compound, symmetry, theory, μ_0M [T], spin polarization of the density of states at the Fermi level [%]
ZrVPd6, P4/mmm, DFT-r2SCAN, 0.16, 57